Computed values

Calculations on CH₃OH on O-precovered Mo(110) (10.7 O/nm²) (cell cross-section 1.12 nm^2) with rev-vdW-DF2 (remark: the layer has a lower arrangement that the search missed) yield a d(O_ads–Mo_surf), shortest of 2.37 Å, a longest carbon-hydrogen bond length in the adsorbate of 1.10 Å, a carbon–oxygen bond length in the adsorbate of 1.47 Å and an oxygen–hydrogen bond length in the adsorbate of 0.98 Å.